r2SCAN gives YV2Ge2 (space group I4/mmm) a g(E_F) of 0.42 per eV per atom.

r2SCAN predicts that PrRh4B4 (space group #137) has a g(E_F) of 0.52 per eV per atom.

r2SCAN predicts that ZrV5P3 (space group #11) has a g(E_F) of 0.43 per eV per atom.

r2SCAN gives Zn2Al5 (space group C2/c) a g(E_F) of 0.36 per eV per atom.

r2SCAN gives UCo4B (space group P6/mmm) a g(E_F) of 1.02 per eV per atom.

r2SCAN gives ScRuPdAl (space group #216) a g(E_F) of 0.18 per eV per atom.

r2SCAN predicts that Zr4RhBi2 (space group #140) has a g(E_F) of 0.43 per eV per atom.

r2SCAN gives Au2AgIn (space group #139) a g(E_F) of 0.27 per eV per atom.